Computed values

| Formula | Space group | System | Method | Remark | Result |
|---|---|---|---|---|---|
| alpha-quartz SiO2 | - | Cu(Si) defect, in its lowest form at each charge | DD-r²SCAN | the supercell may bias an open shell's anisotropy; a doubtful electronic state; not checked against measurements | slope of the formation energy with tensile biaxial strain in the (001) plane (charge 0) -29 meV/%; slope of the formation energy with tensile strain under uniaxial stress along [100] (charge 0, minimum over orientations) -21 meV/%; slope of the formation energy with tensile strain under uniaxial stress along [100] (charge 0, maximum over orientations) 5 meV/% |
| argutite (GeO2) | - | Co(Ge) defect, in its lowest form at each charge | DD-r²SCAN | the supercell may bias an open shell's anisotropy; not checked against measurements | slope of the formation energy with tensile biaxial strain in the (001) plane (charge 0) 58 meV/%; slope of the formation energy with tensile strain under uniaxial stress along [100] (charge 0) 15 meV/% |
| monoclinic indium gallium zinc oxide (InGaZnO4) | P2/m | Mn(Ga) defect, with its cations ordered, in its lowest form at each charge | HSE | the supercell may bias an open shell's anisotropy; not checked against measurements | slope of the formation energy with tensile biaxial strain in the (001) plane (charge 0) -80 meV/%; slope of the formation energy with tensile strain under uniaxial stress along [100] (charge 0) -21 meV/% |
| cubic Y2O3 | Ia-3 | Al on Y's site, in its lowest form at each charge | r²SCAN | the supercell may bias an open shell's anisotropy; unreliable, as a carrier is only weakly bound; not checked against measurements | slope of the formation energy with tensile biaxial strain in the (001) plane (charge -1, Fermi level at the valence band top, minimum over orientations) 73 meV/%; slope of the formation energy with tensile biaxial strain in the (001) plane (charge -1, Fermi level at the valence band top, maximum over orientations) 103 meV/%; slope of the formation energy with tensile strain under uniaxial stress along [110] (charge -1, Fermi level at the valence band top, minimum over orientations) -1 meV/%; slope of the formation energy with tensile strain under uniaxial stress along [110] (charge -1, Fermi level at the valence band top, maximum over orientations) 59 meV/% |
| α-Al2O3 | - | Zn(Al) defect, in its lowest form at each charge | r²SCAN | the supercell may bias an open shell's anisotropy; not checked against measurements | slope of the formation energy with tensile biaxial strain in the (001) plane (charge +1, Fermi level at the valence band top) -23 meV/%; slope of the formation energy with tensile strain under uniaxial stress along [100] (charge +1, Fermi level at the valence band top) -8 meV/% |
| β-Si3N4 | P6_3/m | Ir(Si) defect, in its lowest form at each charge | DD-r²SCAN | the spin is unsure; the supercell may bias an open shell's anisotropy; not checked against measurements | slope of the formation energy with tensile biaxial strain in the (001) plane (charge -1, Fermi level at the valence band top) -173 meV/%; slope of the formation energy with tensile strain under uniaxial stress along [100] (charge -1, Fermi level at the valence band top, minimum over orientations) -201 meV/%; slope of the formation energy with tensile strain under uniaxial stress along [100] (charge -1, Fermi level at the valence band top, maximum over orientations) 37 meV/% |
| monoclinic HfO2 | P2_1/c | Fe(Hf) defect, in its lowest form at each charge | r²SCAN | the supercell may bias an open shell's anisotropy; not checked against measurements | slope of the formation energy with tensile biaxial strain in the (001) plane (charge -1, Fermi level at the valence band top) 38 meV/%; slope of the formation energy with tensile strain under uniaxial stress along [100] (charge -1, Fermi level at the valence band top) -27 meV/% |
| B1 MgO | - | Au(Mg) defect, in its lowest form at each charge | HSE | the supercell may bias an open shell's anisotropy; not checked against measurements | slope of the formation energy with tensile biaxial strain in the (001) plane (charge 0, minimum over orientations) -199 meV/%; slope of the formation energy with tensile biaxial strain in the (001) plane (charge 0, maximum over orientations) -34 meV/%; slope of the formation energy with tensile strain under uniaxial stress along [110] (charge 0, minimum over orientations) -95 meV/%; slope of the formation energy with tensile strain under uniaxial stress along [110] (charge 0, maximum over orientations) -16 meV/% |
| A-type La2O3 | - | Sc(La) defect, in its lowest form at each charge | r²SCAN | the supercell may bias an open shell's anisotropy; unreliable, as a carrier is only weakly bound; not checked against measurements | slope of the formation energy with tensile biaxial strain in the (001) plane (charge -1, Fermi level at the valence band top) 37 meV/%; slope of the formation energy with tensile strain under uniaxial stress along [100] (charge -1, Fermi level at the valence band top, minimum over orientations) -5 meV/%; slope of the formation energy with tensile strain under uniaxial stress along [100] (charge -1, Fermi level at the valence band top, maximum over orientations) 13 meV/% |
| baddeleyite (ZrO2) | - | Rh(Zr) defect, in its lowest form at each charge | DD-r²SCAN | the supercell may bias an open shell's anisotropy; not checked against measurements | slope of the formation energy with tensile biaxial strain in the (001) plane (charge 0) 136 meV/%; slope of the formation energy with tensile strain under uniaxial stress along [100] (charge 0) 0 meV/% |
| bixbyite In2O3 | Ia-3 | N on O's site, in its lowest form at each charge | DD-r²SCAN | the supercell may bias an open shell's anisotropy; not checked against measurements | slope of the formation energy with tensile biaxial strain in the (001) plane (charge +2, Fermi level at the valence band top, minimum over orientations) -122 meV/%; slope of the formation energy with tensile biaxial strain in the (001) plane (charge +2, Fermi level at the valence band top, maximum over orientations) -7 meV/%; slope of the formation energy with tensile strain under uniaxial stress along [110] (charge +2, Fermi level at the valence band top, minimum over orientations) -47 meV/%; slope of the formation energy with tensile strain under uniaxial stress along [110] (charge +2, Fermi level at the valence band top, maximum over orientations) 37 meV/% |
| sinoite (Si2N2O) | - | Sb(Si) defect, in its lowest form at each charge | DD-r²SCAN | the supercell may bias an open shell's anisotropy; not checked against measurements | slope of the formation energy with tensile biaxial strain in the (001) plane (charge 0) -193 meV/%; slope of the formation energy with tensile strain under uniaxial stress along [100] (charge 0) -115 meV/% |
| cubic calcium fluoride (CaF2) | Fm-3m | Na(Ca) defect, in its lowest form at each charge | HSE | the supercell may bias an open shell's anisotropy; not checked against measurements | slope of the formation energy with tensile biaxial strain in the (001) plane (charge +1, Fermi level at the valence band top, minimum over orientations) -73 meV/%; slope of the formation energy with tensile biaxial strain in the (001) plane (charge +1, Fermi level at the valence band top, maximum over orientations) -6 meV/%; slope of the formation energy with tensile strain under uniaxial stress along [110] (charge +1, Fermi level at the valence band top, minimum over orientations) -20 meV/%; slope of the formation energy with tensile strain under uniaxial stress along [110] (charge +1, Fermi level at the valence band top, maximum over orientations) 0 meV/% |
| monoclinic Ga2O3 | - | Cr(Ga) defect, in its lowest form at each charge | DD-r²SCAN | the supercell may bias an open shell's anisotropy; not checked against measurements | slope of the formation energy with tensile biaxial strain in the (001) plane (charge 0) -8 meV/%; slope of the formation energy with tensile strain under uniaxial stress along [100] (charge 0) -3 meV/% |